compound  symmetry  case  method  remark  result
Mg5HgS4Se2  P3m1  -  B1WC  -  theoretical band gap 2.22 eV
SrCaPb4O10  P1  -  r2SCAN meta-GGA  -  electron effective mass 0.33 electron masses
CaCuFeGe2  I-4m2  (001) biaxial strain, ε = -1.2%  r2SCAN meta-GGA  not the ground state  magnetic moment 0.58 μB per atom
Au6InSb  Pmm2  [100] axis strained uniaxially by -1.5%  DFT-LDA  doubtful: the k-mesh, or the interpolation on it, may be too coarse  density of states within about 0.2 eV of the Fermi level 0.315 states/eV per atom